Computed values

formula  space group  case  theory  result
Ir₂HfMg  #225  -  LDA  density of states within about 0.2 eV of the Fermi level 0.096 states/eV per atom
Nb₂TiB₆  #166  -  SCAN+rVV10  density of states within about 0.2 eV of the Fermi level 0.255 states/eV per atom
NbW₃C₂N₂  #25  -  PBEsol  density of states within about 0.2 eV of the Fermi level 0.254 states/eV per atom; shear modulus (Hill average) 252.3 GPa; Young's modulus (Hill average) 621.1 GPa; Poisson's ratio (Hill average) 0.231; longitudinal speed of sound in a polycrystal 7.183 km/s; transverse speed of sound in a polycrystal 4.249 km/s
Al₂Ga₂N₃As  #156  +3% (0001) biaxial strain, out-of-plane dimension fixed  rMS-RPBEl  density of states within about 0.2 eV of the Fermi level 0.105 states/eV per atom; energy relative to the unstrained cell 21.10 meV/atom; mean in-plane stress, positive in tension 7.563 GPa